At the DFT (r2SCAN) level, Ti4CuZnC2 (P-6m2) shows a Zn quadrupolar coupling magnitude of 31.5 MHz, a highest NQR transition frequency for Zn of 9.45 MHz, an electric field gradient V_zz at C of 0.16 ×10²¹ V/m² and an asymmetry parameter η of the C EFG tensor of 0.00.
At the DFT (r2SCAN) level, Ir2CuInB (P4/mmm) shows an In quadrupolar coupling magnitude of 145 MHz, a highest NQR transition frequency for In of 24.2 MHz, an electric field gradient V_zz at B of 1.29 ×10²¹ V/m², an asymmetry parameter η of the B EFG tensor of 0.00, a B quadrupolar coupling magnitude of 1.27 MHz and a highest NQR transition frequency for B of 0.634 MHz.
According to DFT (r2SCAN), La2Ir4SbAs3 (P-4m2) has a Sb quadrupolar coupling magnitude of 181 MHz and a highest NQR transition frequency for Sb of 54.4 MHz.
At the DFT (r2SCAN) level, ZnCaSrF6 (P-31c, #163) shows a Ca quadrupolar coupling magnitude of 2.40 MHz, a highest NQR transition frequency for Ca of 0.513 MHz, an electric field gradient V_zz at Zn of 0.62 ×10²¹ V/m², an asymmetry parameter η of the Zn EFG tensor of 0.00, a Zn quadrupolar coupling magnitude of 1.81 MHz and a highest NQR transition frequency for Zn of 0.544 MHz.
According to DFT (r2SCAN), marcasite-type RuAs2 (Pnnm, #58) has an As quadrupolar coupling magnitude of 138 MHz and a highest NQR transition frequency for As of 72.3 MHz.
According to r2SCAN+U+rVV10, MnCu2RbCl8 (P-1, #2) has a Cu quadrupolar coupling magnitude of 97.3 MHz, a highest NQR transition frequency for Cu of 54.0 MHz, an electric field gradient V_zz at Mn of -4.38 ×10²¹ V/m², an asymmetry parameter η of the Mn EFG tensor of 0.20, a Mn quadrupolar coupling magnitude of 34.9 MHz and a highest NQR transition frequency for Mn of 10.4 MHz.
At the DFT (r2SCAN) level, Ti2ThO6 (C2/c, #15) shows a Ti quadrupolar coupling magnitude of 16.9 MHz and a highest NQR transition frequency for Ti of 3.38 MHz.
According to r2SCAN+rVV10, AlGeI (Cmcm, #63) has a Ge quadrupolar coupling magnitude of 34.7 MHz, a highest NQR transition frequency for Ge of 5.56 MHz, an electric field gradient V_zz at I of -40.0 ×10²¹ V/m², an asymmetry parameter η of the I EFG tensor of 0.32, an I quadrupolar coupling magnitude of 666 MHz and a highest NQR transition frequency for I of 196 MHz.
At the DFT (r2SCAN) level, Cu4Sb (I4/m, #87) shows a Sb quadrupolar coupling magnitude of 46.0 MHz and a highest NQR transition frequency for Sb of 13.8 MHz.
At the DFT (r2SCAN) level, SrCaBiCmO6 (P-1, #2) shows a Ca quadrupolar coupling magnitude of 3.58 MHz and a highest NQR transition frequency for Ca of 0.757 MHz.
At the DFT (r2SCAN) level, Rb2Si3B2O10 (Fdd2, #43) shows a B quadrupolar coupling magnitude of 0.111 MHz and a highest NQR transition frequency for B of 0.058 MHz.
According to DFT (r2SCAN), low-temperature GaLiSi2O6 clinopyroxene has a Ga quadrupolar coupling magnitude of 5.10 MHz and a highest NQR transition frequency for Ga of 2.71 MHz.